{"compound": "RuW8", "space_group": "I4/mmm, No. 139", "method": "PET-MAD-S 1.6 (machine-learned potential)", "lowest optical phonon at the zone centre (negative if imaginary) [cm⁻¹]": 112.1}
{"compound": "Ni2Ti2Zn3", "space_group": "R-3m, No. 166", "system": "substitutional Pt impurity at the Ni site, 1 in 8", "method": "r2SCAN meta-GGA", "substitution energy [eV]": -1.0}
{"compound": "Cs2SnTe4Zn2", "space_group": "P-1, No. 2", "system": "neutral Sn self-interstitial, 27-atom cell, from the pure elements", "method": "HSE06 hybrid DFT", "remark": "doubtful: it includes the strain energy of another functional's geometry", "formation energy [eV]": 2.4}
{"compound": "Au4In3Sn3", "space_group": "P3m1, No. 156", "method": "r2SCAN meta-GGA", "density of states within about 0.4 eV of the Fermi level [states/eV per atom]": 0.317}
{"compound": "AlFeMnW", "space_group": "F-43m, No. 216", "method": "DFT (PBEsol)", "bulk modulus [GPa]": 265}
{"compound": "ZrTi3Pt4Si4", "space_group": "Pm", "system": "neutral Pt vacancy (site 3 of 4), 24-atom cell, from the pure elements", "method": "PET-MAD-S 1.6 (machine-learned potential)", "formation energy [eV]": 3.0}
{"compound": "GeP4SiZn2", "space_group": "I-4, No. 82", "system": "substitutional B impurity at the Si site, 1 in 4", "method": "SCAN", "remark": "doubtful: it includes the strain energy of another functional's geometry", "substitution energy [eV]": 1.4}
{"compound": "PtV7 (100)", "space_group": "I4/mmm, No. 139", "system": "6.3 Å film", "method": "MEAM (force field)", "surface energy [J/m²]": 2.7}
{"compound": "RuSi2V2", "space_group": "P4/mbm, No. 127", "method": "r2SCAN meta-GGA", "density of states within about 0.4 eV of the Fermi level [states/eV per atom]": 0.890}
{"compound": "WRu2", "space_group": "I41/amd", "system": "(001) surface, 11.7 Å film", "method": "MVS", "work function [eV]": 4.9}
{"compound": "Ga3In", "space_group": "P4mm, No. 99", "system": "substitutional Cd impurity at the In site, 1 in 8", "method": "vdW-DF-cx", "remark": "doubtful: it includes the strain energy of another functional's geometry", "substitution energy [eV]": 0.0}
{"compound": "Ba2GaPd4Zn3", "space_group": "P-4m2, No. 115", "system": "neutral Zn-on-Pd antisite (site 3 of 3), 30-atom cell, from the pure elements", "method": "r²SCAN+SOC", "remark": "doubtful: it includes the strain energy of another functional's geometry", "formation energy [eV]": 1.1}
{"compound": "Al2CoCu2", "space_group": "I4mm, No. 107", "method": "HSE06 hybrid DFT", "density of states within about 0.2 eV of the Fermi level [states/eV per atom]": 0.270, "spin polarisation near the Fermi level [%]": -29.51, "largest spin moment on one atom [μB]": 1.630}
{"compound": "ClMo3Se7Ta", "space_group": "Amm2, No. 38", "system": "close pair", "method": "PET-MAD-S 1.6 (machine-learned potential)", "remark": "doubtful: it includes the strain energy of another functional's geometry", "interaction energy of the pair (negative for attraction) [eV]": 0.187}
{"compound": "CaSiZn", "space_group": "P63/mmc, No. 194", "system": "neutral missing Si atom, 54-atom cell", "method": "HSE12", "density of states within about 0.4 eV of the Fermi level [states/eV per atom]": 0.245}
{"compound": "Nb2Sn3", "space_group": "Cmce", "system": "(001) surface, 14.2 Å film", "method": "r2SCAN meta-GGA", "mean distance to the nearest neighbour [Å]": 2.811, "distance between the film's outermost nuclei [Å]": 13.88, "shortest distance between two atoms [Å]": 2.590}
{"compound": "Ca3Ni4Sn4", "space_group": "I-43m", "system": "neutral Ca-on-Sn antisite, 33-atom cell, from the pure elements", "method": "vdW-DF-C09", "remark": "doubtful: it includes the strain energy of another functional's geometry", "formation energy [eV]": 1.3}
{"compound": "AcHgIO6", "space_group": "P312, No. 149", "system": "neutral interstitial F, 27-atom cell", "method": "B1WC", "computed widest gap near the Fermi level [eV]": 2.521, "computed gap between filled and empty levels [eV]": 0.000}
{"compound": "Al6MoZr", "space_group": "P4/mmm, No. 123", "system": "substitutional Nb impurity at the Zr site, 1 in 4", "method": "r2SCAN meta-GGA", "substitution energy [eV]": 0.1}
{"compound": "Nb2Ni3Si", "space_group": "P63/mmc", "system": "(10-10) surface, 8.3 Å film", "method": "HSE06 hybrid DFT", "density of states within about 0.2 eV of the Fermi level [states/eV per atom]": 0.709}
{"compound": "hexagonal TeZn", "space_group": "P63mc, No. 186", "system": "substitutional P impurity at the Zn site, 1 in 18", "method": "r²SCAN+rVV10", "net spin moment of the cell [μB]": 1, "largest spin moment on one atom [μB]": 0.464}
{"compound": "H2LiN", "system": "substitutional Ni impurity at the Li site in a sheet, 25% Ni", "method": "HSE06 hybrid DFT", "height between the outermost atoms [Å]": 4.090, "mean distance from the doped site to its 10 nearest neighbours [Å]": 2.537, "change in area per atom [%]": 1.429}
{"compound": "Cl6HgPdTl2 (010)", "space_group": "C2/m, No. 12", "system": "10.2 Å film", "method": "r2SCAN meta-GGA", "surface energy [J/m²]": 0.2}
{"compound": "Cd3Mg3Se8Zn2", "space_group": "P-4, No. 81", "system": "substitutional Sb impurity at the Cd site (site 2 of 2), 1 in 6", "method": "r2SCAN meta-GGA", "lattice constant a [Å]": 6.062, "lattice constant c [Å]": 11.65, "mean distance from the doped site to its 4 nearest neighbours [Å]": 2.825, "change in volume per atom [%]": 1.871}